When the (0001) surface of TaZn3 [P63/mmc] (6.7 Å film) is calculated with HSE06 (remark: doubtful: it includes the strain energy of another functional's geometry), the surface energy is 2.0 J/m^2.
When the (001) surface of Fe8Sn [I4/mmm] (5.3 Å film) is calculated with r2SCAN, the surface energy is 2.0 J/m^2.